Simulation summary

At the HSE level, V_Al–H_i in sapphire (Al2O3) (remark: the host may rearrange around v_Al–H_i(+2); v_Al(+3) can rearrange into a lower defect; the host may rearrange around v_Al(+3); v_Al can rearrange into a lower defect) shows a pair binding energy (energy cost of separating the pair) for E_F at the VBM of 0.73 eV.

At the HSE level, Zr_Si–O_i in quartz (SiO2) (P3221) shows a pair binding energy (energy cost of separating the pair) for E_F at the VBM of 1.78 eV, a pair binding energy (energy cost of separating the pair) for E_F at midgap of 0.59 eV, a pair binding energy (energy cost of separating the pair) for E_F at the CBM of 0.85 eV and a pair binding energy (energy cost of separating the pair) for neutral defects of 0.39 eV.

At the HSE level, Ga_Zn–In_Zn in wurtzite ZnO (P63mc) shows a pair binding energy (energy cost of separating the pair) for E_F at the VBM of -0.49 eV, a pair binding energy (energy cost of separating the pair) for E_F at midgap of -0.49 eV, a pair binding energy (energy cost of separating the pair) for E_F at the CBM of -0.49 eV and a pair binding energy (energy cost of separating the pair) for neutral defects of -0.49 eV.

At the HSE level, B on Ga's site next to Be on Ga's site in wurtzite GaN (P63mc) shows a pair binding energy (energy cost of separating the pair) for B_Ga× + Be_Ga× → (B_Ga–Be_Ga)× of 0.47 eV and a pair binding energy (energy cost of separating the pair) for B_Ga× + Be_Ga′ → (B_Ga–Be_Ga)′ of -0.06 eV.

At the HSE level, Hf_In–V_In in InGaZnO4 (P2/m) (an ordered alloy) (remark: Hf_In–v_In can rearrange into a lower defect) shows a pair binding energy (energy cost of separating the pair) for E_F at midgap of 1.38 eV and a pair binding energy (energy cost of separating the pair) for E_F at the CBM of 1.38 eV.

According to HSE, F on O's site next to a vacancy of N in Si2N2O (Cmc21) (remark: F_O–v_N can rearrange into a lower defect; v_N can rearrange into a lower defect) has a pair binding energy (energy cost of separating the pair) for F_O• + V_N• → (F_O–V_N)•• of -0.49 eV and a pair binding energy (energy cost of separating the pair) for F_O′ + V_N′ → (F_O–V_N)′′ of 0.04 eV.

According to r²SCAN, V_Ga–V_O in beta-Ga2O3 (C2/m) (remark: v_Ga–v_O can rearrange into a lower defect; v_Ga can rearrange into a lower defect) has a pair binding energy (energy cost of separating the pair) for V_Ga′′′ + V_O•• → (V_Ga–V_O)′ of 3.56 eV.

According to HSE, N_O–V_O in monoclinic HfO2 has a pair binding energy (energy cost of separating the pair) for E_F at midgap of 0.95 eV, a pair binding energy (energy cost of separating the pair) for E_F at the CBM of -0.17 eV and a pair binding energy (energy cost of separating the pair) for neutral defects of 2.98 eV.

According to HSE, Ga_Hf–Ta_Hf in ordered Hf0.5Zr0.5O2 (Pc) (an ordered alloy) has a pair binding energy (energy cost of separating the pair) for Ga_Hf× + Ta_Hf• → (Ga_Hf–Ta_Hf)• of 0.21 eV, a pair binding energy (energy cost of separating the pair) for Ga_Hf′ + Ta_Hf• → (Ga_Hf–Ta_Hf)× of 0.35 eV, a pair binding energy (energy cost of separating the pair) for Ga_Hf′ + Ta_Hf× → (Ga_Hf–Ta_Hf)′ of 0.07 eV and a pair binding energy (energy cost of separating the pair) for Ga_Hf′ + Ta_Hf′ → (Ga_Hf–Ta_Hf)′′ of 0.03 eV.

At the HSE level, N_O–N_O in tetragonal GeO2 shows a pair binding energy (energy cost of separating the pair) for N_O× + N_O••• → (N_O–N_O)••• of 2.77 eV, a pair binding energy (energy cost of separating the pair) for N_O× + N_O•• → (N_O–N_O)•• of 2.33 eV, a pair binding energy (energy cost of separating the pair) for N_O× + N_O× → (N_O–N_O)× of -0.01 eV, a pair binding energy (energy cost of separating the pair) for N_O′ + N_O× → (N_O–N_O)′ of 0.07 eV and a pair binding energy (energy cost of separating the pair) for N_O′ + N_O′ → (N_O–N_O)′′ of -0.22 eV.

At the r²SCAN level, Mg_Zr–Si_Zr in baddeleyite (ZrO2) shows a pair binding energy (energy cost of separating the pair) for Mg_Zr′′ + Si_Zr× → (Mg_Zr–Si_Zr)′′ of 0.53 eV.

According to HSE, Sn on C's site next to interstitial C in C (Fd-3m) (remark: Sn_C–C_i(0) may not be converged) has a pair binding energy (energy cost of separating the pair) for Sn_C× + C_i× → (Sn_C–C_i)× of 2.09 eV.